r2SCAN predicts that Ta5Sn2C4 [R-3m, #166] has an average volume per atom of 13.8 A^3/atom.

r2SCAN predicts that NdSc4BiSb4 [I4/m, #87] has an average volume per atom of 27.4 A^3/atom.

an optimally tuned hybrid (PBE-based) predicts that cubic cadmium(II) selenide [F-43m, #216] has a short-range HFX fraction αSR (tuned) of 31.9 % and a ⟨r²⟩ − ⟨r⟩² of the Wannier function used for tuning of 2.90 Å².

r2SCAN gives Ti4Ta2C5 [C2/m, #12] a G of 171 GPa and a Young's modulus of 411 GPa.

r2SCAN predicts that ordered NaIn0.5Ga0.5Se2 [P2/m, #10] has a crystallographic density Dx of 4.67 g cm⁻³, a formation energy with respect to competing phases of 35 meV atom⁻¹ and an E_coh of 3.17 eV/atom.

HSE06 gives delafossite AuAlO2 [R-3m, #166] a theoretical minimum vertical gap between the valence and conduction bands of 2.71 eV.

HSEsol gives Pb2Lu17Ta5O42 [P1, #1] a theoretical band-gap energy of 2.99 eV.

r2SCAN predicts that AgZnTe2 (001) [I-42d, #122] has an E_vac − EF of 5.24 eV.